Calculated properties

Formula  Space group  Case  Functional  Remark  Result
ZnO  -  copper–aluminum complex (Cu_Zn–Al_Zn), charge 0, C1 symmetry, atom: the defect's Al, with 4 O as neighbours  r2SCAN  the structure may be metastable in r2SCAN  highest single-atom vibrational wavenumber with all other atoms frozen 538 cm⁻¹; middle principal Einstein frequency of the atom with the rest of the lattice held fixed 492 cm⁻¹; Einstein-oscillator wavenumber ν̃_E for one atom vibrating along its axis of smallest force constant in an otherwise rigid lattice 480 cm⁻¹
Si  -  sulfur–arsenic complex (S_Si–As_Si), charge +1, C3v symmetry, atom: the defect's S, with 3 Si as neighbours  HSE06 at r²SCAN's lattice  -  ω_E (stiffest axis, all other atoms clamped, 64-site cell, 1 k-point) 325 cm⁻¹
AlN  -  silicon–sulfur complex (Si_Al–S_N), charge +1, Cs symmetry, atom: the defect's Si, with 3 N and 1 S as neighbours  HSE06 at r²SCAN's lattice  -  highest single-atom vibrational wavenumber with all other atoms frozen 560 cm⁻¹
MgO  -  scandium–nitrogen complex (Sc_Mg–N_O), charge 0, C4v symmetry, atom: the defect's N, with 1 Sc and 5 Mg as neighbours  r2SCAN  -  highest single-atom vibrational wavenumber with all other atoms frozen 678 cm⁻¹; middle principal Einstein frequency of the atom with the rest of the lattice held fixed 570 cm⁻¹; Einstein-oscillator wavenumber ν̃_E for one atom vibrating along its axis of smallest force constant in an otherwise rigid lattice 569 cm⁻¹
4H-SiC  P6₃mc  oxygen–fluorine complex (Oᵢ–F_C), 4H polytype, charge 0, Cs symmetry, atom: the defect's O, with 2 Si as neighbours  r2SCAN  -  highest single-atom vibrational wavenumber with all other atoms frozen 896 cm⁻¹; middle principal Einstein frequency of the atom with the rest of the lattice held fixed 566 cm⁻¹; Einstein-oscillator wavenumber ν̃_E for one atom vibrating along its axis of smallest force constant in an otherwise rigid lattice 306 cm⁻¹
zinc-blende InP  F-43m  Mg on In's site next to interstitial H, charge 0, C3v symmetry, atom: the defect's H, with 1 P and 1 Mg as neighbours  r2SCAN  the cell may be too small  highest single-atom vibrational wavenumber with all other atoms frozen 2438 cm⁻¹; middle principal Einstein frequency of the atom with the rest of the lattice held fixed 356 cm⁻¹; Einstein-oscillator wavenumber ν̃_E for one atom vibrating along its axis of smallest force constant in an otherwise rigid lattice 349 cm⁻¹
C-type Sc₂O₃  -  aluminum on the scandium site (Al_Sc), charge +1, C1 symmetry, atom: the defect's Al, with 5 O as neighbours  HSE06 at r²SCAN's lattice  -  highest single-atom vibrational wavenumber with all other atoms frozen 459 cm⁻¹
HfZrO₄  Pc  silicon–fluorine complex (Si_Hf–F_O), polar orthorhombic phase, Hf and Zr in alternate (001) planes, charge +1, at a 3-fold site of O, C1 symmetry, atom: the defect's F, with 1 Hf and 1 Zr as neighbours  r2SCAN  -  highest single-atom vibrational wavenumber with all other atoms frozen 454 cm⁻¹; middle principal Einstein frequency of the atom with the rest of the lattice held fixed 304 cm⁻¹; Einstein-oscillator wavenumber ν̃_E for one atom vibrating along its axis of smallest force constant in an otherwise rigid lattice 220 cm⁻¹